Calculated properties

| formula | symmetry | case | functional | result |
|---|---|---|---|---|
| cubic ZrCu2Zn | Fm-3m | - | DFT (r2SCAN) | density of states within about 0.4 eV of the Fermi level 0.352 states/eV per atom |
| (1 0 0) orthorhombic HfPd2Cu surface | Pmmn | 6.8 Å film | DFT (r2SCAN) | mean distance to the nearest neighbour 2.697 Å; distance between the film's outermost nuclei 4.530 Å; shortest distance between two atoms 2.677 Å |